formula  space group  system  method  theoretical smallest direct gap [eV]
LuTeH  P-6m2  (11-20) surface, 7.7 Å film  SCAN+rVV10  1.721